Computed values

Tb₅TlTe₄ (space group I4/m, no. 87), Coᵢ defect by r2SCAN+rVV10 (remark: 4f moments left out) => binding energy of a single interstitial Co atom -1.06 eV, ΔV_rel(Co_i) 6.5 Å³, M_tot(host cell + one Co atom) − M_tot(host cell) 0.00 μ_B
AlVO3 (space group R3c) by HSE06 => computed band gap 2.94 eV